{"formula": "a-In-Ga-O (cation ratio In:Ga = 1:2)", "case": "In atom (with a share of the trapped electrons; neighbours O at 2.10, 2.38 and 2.54 Å; nearest metal Ga at 3.04 Å; 2.52 Å from the defect) at an O vacancy holding one H (charge -1; as H on metal; the missing O was bonded to 1 In and 3 Ga; nearest metals Ga at 1.7 Å, Ga at 1.9 Å, Ga at 2.2 Å, In at 2.5 Å and Ga at 3.4 Å)", "xc": "HSE06 ΔSCF on r²SCAN geometries", "remark": "not checked against measurements; a learned potential made the glass; it may ionize in a larger cell; metals trap two of the electrons, and in HSE06 such forms are almost never as stable as charge +1; without the cell's charged background, about 0.2 eV higher per unit of positive charge", "In 3d core-level shift (CLS) from the mean In binding energy in the pristine film [eV]": -1.21}
{"formula": "amorphous phase of In-Ga-Zn-O with 4:1:1 cation stoichiometry", "case": "In atom (with a share of the trapped electrons; neighbours O at 2.10, 2.13 and 2.14 Å; nearest metal In at 2.74 Å; 3.69 Å from the defect) at interstitial H (charge -1; as a hydroxyl; nearest metals Zn at 2.5 Å, In at 2.5 Å, In at 2.7 Å, In at 2.8 Å and In at 3.0 Å)", "xc": "HSE06 ΔSCF on r²SCAN geometries", "remark": "not checked against measurements; a learned potential made the glass; metals trap two of the electrons, and in HSE06 such forms are almost never as stable as charge +1; includes a lasting rearrangement of the glass; without the cell's charged background, about 0.2 eV higher per unit of positive charge", "In 3d core-level shift (CLS) from the mean In binding energy in the pristine film [eV]": -0.03}
{"formula": "a-Al2O3/a-InGaZnO4 stack", "case": "In atom (bonded to 1 H at 1.92 Å and 5 O at 2.06 to 2.40 Å; bonded to the added H; 6.3 Å into the amorphous InGaZnO4 from the interface) at an O vacancy with added 2 H (charge +2; 6.8 Å into the amorphous InGaZnO4 from the interface) in a stack", "xc": "HSE06 ΔSCF", "remark": "atoms' shifts narrowly missed their lab check; one small model of the interface; includes a wider rearrangement of the stack; atoms move off their sites", "In 3d BE shift (reference: mean peak position inside the amorphous InGaZnO4, defect absent) [eV]": 0.90}
{"formula": "amorphous In2O3 (a-In2O3)", "case": "nearest metal to an H on metal at an O vacancy holding two H (charge 0)", "xc": "r²SCAN ΔSCF", "remark": "not checked against measurements; a learned potential made the glass; some sites aren't minima in HSE06; some sites include a lasting rearrangement of the glass", "mean shift in In 3d core-electron binding energy (ΔCEBE) across 14 sites where the atom is indium, measured from that element's average in the defect-free film [eV]": 0.15, "minimum In 3d core-level binding-energy shift over 14 In sites (relative to the In mean in the defect-free film) [eV]": -0.30, "In 3d core-level shift (CLS) from the mean In 3d BE of the defect-free film, maximum across the 14 sites that are In [eV]": 0.55, "dispersion (1 s.d.) of indium 3d core-level shifts among the 14 such sites occupied by indium [eV]": 0.24, "mean core-level binding-energy shift ΔE_B of In 3d (4 sites bonded to 4 O and 1 H, zero at the In average of the defect-free film) [eV]": 0.27, "mean core-level binding-energy shift ΔE_B of In 3d (6 sites bonded to 5 O and 1 H, zero at the In average of the defect-free film) [eV]": 0.00}
{"formula": "amorphous phase of In-Ga-Zn-O with 3:2:1 cation stoichiometry", "case": "In atom (with a share of the trapped electrons; neighbours O at 2.12, 2.18, 2.20 and 2.32 Å; nearest metal Ga at 2.68 Å; 2.12 Å from the defect) at an O vacancy (charge 0; the missing O was bonded to 2 In, 1 Ga and 1 Zn; nearest metals Ga at 1.5 Å, In at 2.1 Å, In at 2.6 Å, Zn at 2.9 Å and Zn at 3.0 Å)", "xc": "LAK ΔSCF on r²SCAN geometries", "remark": "not checked against measurements; a learned potential made the glass", "In 3d core-level shift (CLS) from the mean In binding energy in the pristine film [eV]": -0.42}
{"formula": "amorphous In-Ga-Zn oxide (In:Ga:Zn = 2:3:1)", "case": "In atom (with a share of the trapped electrons; neighbours O at 2.05, 2.16, 2.27 and 2.29 Å; nearest metal Ga at 2.57 Å; 3.15 Å from the defect) at interstitial H (charge -1; as a hydroxyl; nearest metals Ga at 2.3 Å, Zn at 2.5 Å, Zn at 2.8 Å, Ga at 2.9 Å and In at 2.9 Å)", "xc": "HSE06 ΔSCF on r²SCAN geometries", "remark": "not checked against measurements; a learned potential made the glass; it may ionize in a larger cell; metals trap two of the electrons, and in HSE06 such forms are almost never as stable as charge +1; without the cell's charged background, about 0.2 eV higher per unit of positive charge", "In 3d core-level shift (CLS) from the mean In binding energy in the pristine film [eV]": -1.00}
{"formula": "amorphous phase of In-Ga-Zn-O with 10:1:1 cation stoichiometry", "case": "In atom (neighbours O at 2.03, 2.07, 2.14, 2.21 and 2.28 Å; nearest metal In at 3.08 Å; 2.16 Å from the defect) at an O vacancy (charge +2; the missing O was bonded to 4 In; nearest metals In at 2.1 Å, In at 2.2 Å, In at 2.5 Å, In at 2.6 Å and Zn at 3.4 Å)", "xc": "HSE06 ΔSCF on r²SCAN geometries", "remark": "not checked against measurements; a learned potential made the glass; without the cell's charged background, about 0.2 eV higher per unit of positive charge", "In 3d core-level shift (CLS) from the mean In binding energy in the pristine film [eV]": 0.39}
{"formula": "amorphous In-Ga-Zn oxide (In:Ga:Zn = 5:1:3)", "case": "In atom (with a share of the trapped electrons; neighbours O at 2.17, 2.20, 2.34, 2.41 and 2.56 Å; nearest metal In at 3.03 Å; 1.94 Å from the defect) at an O vacancy (charge 0; the missing O was bonded to 2 In, 1 Ga and 1 Zn; nearest metals In at 1.7 Å, In at 1.9 Å, Zn at 2.6 Å, Ga at 3.2 Å and Ga at 3.3 Å)", "xc": "r²SCAN ΔSCF", "remark": "not checked against measurements; a learned potential made the glass", "In 3d core-level shift (CLS) from the mean In binding energy in the pristine film [eV]": -0.09}